Simulation summary

* scandium gallium aluminum phosphide ScGaAl2P4 (P4/mmm), (110) slab, 5.2 Å thick: WC density of states within about 0.2 eV of the Fermi level 0.284 states/eV per atom
* Y4Sb2S3 (P-6m2): optB88-vdW highest zone-centre vibration of the computed cell 343.8 cm⁻¹
* Ga4Te2SeS, sheet: r2SCAN (remark: doubtful) ionization energy 5.76 eV
* BiTeCl (P6_3mc), free-standing 2D crystal, 2 ML: PBE+D3(BJ) cleavage energy 0.35 J/m2
* Ti-Ag compound TiAg3 (Pm-3m): PBEsol energy of formation 0.21 eV/atom
* yttrium scandium nitride YSc2N3, slab model of the (110) surface, ~9 Å slab cut parallel to {100} of the cubic parent structure, with Ga occupying the outermost Y sites: r2SCAN+D3(BJ)-ATM electron affinity 3.62 eV
* ordered In0.8Al0.2As (Cm), neutral V_As defect (site 1 of 5), 30-atom supercell, referenced to the pure elements: PBE (remark: doubtful) defect formation energy 2.61 eV
* ordered Ge0.3Si0.7 (Cm), P_Si defect (site 6 of 7), site fraction 1/21: LDA lattice constant a 12.74 Å, lattice constant b 3.869 Å, lattice constant c 9.398 Å, mean distance from the doped site to its 4 nearest neighbours 2.326 Å, change in volume per atom -0.828 %
* Ge3Si (Cm): PET-OMAD-S (machine-learned potential) energy of formation 0.01 eV/atom
* Cs2SiSe3 (C2/m), Al substituting for Si, 16.7% Al: PBE+D3(BJ) (remark: doubtful) net spin moment of the cell 0.000 μB, largest spin moment on one atom 0.000 μB
* MoTaSe3Te (P3m1), neutral Te_Se defect (site 3 of 3), 24-atom supercell, referenced to the pure elements: r2SCAN (remark: doubtful: it includes the strain energy of another functional's geometry) defect formation energy 0.59 eV
* (0001)-oriented corundum-type In2O3 surface, 9.7 Å thick: PBE ionization energy 6.48 eV; vs lab value: In2O3 (Ia-3): ionisation energy 8.15 eV
* Ni, slab model of the (0001) surface, thickness of about 10 Å, with substitution of the outermost Ni by Co: vdW-DF2 net moment 1.07 μB/atom
* W3TaGeSi7 (Cm), Ti_W defect (site 1 of 3), 11.1% Ti-doped: r2SCAN lattice constant a 8.584 Å, lattice constant b 3.241 Å, lattice constant c 12.56 Å, mean distance from the doped site to its 10 nearest neighbours 2.627 Å, change in volume per atom 0.327 %
* cobalt nickel silicide CoNiSi4 (R-3m), Cu_Ni defect, site fraction 1/4: PBEsol lattice constant a 3.783 Å, lattice constant c 18.57 Å, mean distance from the doped site to its 8 nearest neighbours 2.381 Å, change in volume per atom 1.071 %
* Ir2AlSi2 (P-3m1), (10-10) surface, 3.6 Å film: PBE density of states within about 0.2 eV of the Fermi level 0.741 states/eV per atom
* Cd3SSe2 (P-3m1), Sb substituting for S, 1 in 4: r2SCAN lattice constant a 4.005 Å, lattice constant c 9.848 Å, mean distance from the doped site to its 6 nearest neighbours 2.887 Å, change in volume per atom 3.089 %
* Zn2Cd4S3Se3 (P3m1), Br_S defect (next to 1 Cd and 3 Zn), site fraction 1/9: PBEsol (remark: doubtful) substitution energy 0.79 eV
* CaCd2As2 (P-3m1), (11-20) surface, 6.7 Å film: HSE06@PBE computed smallest direct gap 0.700 eV
* (110)-oriented rock salt ZnO surface (Fm-3m), 4.6 Å thick: PBE surface energy 1.53 J/m2
* Cd2PCl (P3m1): SevenNet-0+D3(BJ) (machine-learned potential) volume 28.1 Å³/atom
* PdAs2 (Pa-3), neutral As vacancy, 24-atom cell, Pd-rich: PBE (remark: doubtful: it includes the strain energy of another functional's geometry) defect formation energy 1.01 eV
* chalcopyrite SnMgP2, neutral V_Mg defect, 32-atom supercell: PBE (remark: doubtful: the moment doesn't fit the electron count, so bands are partly filled on this k-mesh) computed widest gap near the Fermi level 1.000 eV, computed gap between filled and empty levels 0.000 eV
* ordered Si0.5Ge0.4Sn0.1 (Imm2), neutral V_Ge defect (next to 2 Ge and 2 Si), 50-atom supercell, referenced to the pure elements: PBE defect formation energy 2.79 eV
* iron boride FeB4, slab model of the (010) surface, thickness of about 8 Å, with substitution of the outermost B by Ga: PBE net moment 0.09 μB/atom
* TaWS3Se (P3m1), neutral S_W defect, 24-atom supercell, referenced to the pure elements: SevenNet-l3i5 (machine-learned potential) (remark: doubtful: it includes the strain energy of another functional's geometry) defect formation energy 5.43 eV
* PbZnO2 (P4mm): r2SCAN+rVV10 mean electron mass 0.71 m_e
* (110)-oriented rock salt LiCl surface, 3.6 Å thick: RPBE electron affinity 1.75 eV
* MoTiS2Te2 (P-6m2), Bi_Mo defect, 25% Bi-doped: rev-vdW-DF2 density of states within about 0.4 eV of the Fermi level 0.621 states/eV per atom
* Ba2CoWO6 (Fm-3m), neutral O vacancy, 30-atom cell: PBEsol (remark: doubtful) density of states within about 0.4 eV of the Fermi level 0.279 states/eV per atom, spin polarisation near the Fermi level -96.98 %
* (11-20)-oriented ordered Ga0.8Al0.2P surface (R3m), 3.8 Å thick: vdW-DF-cx electron affinity 3.62 eV
* tantalum tungsten molybdenum nitride TaWMoN3 (R3), neutral Mo_Ta defect, 24-atom supercell, referenced to the pure elements: r2SCAN defect formation energy 1.77 eV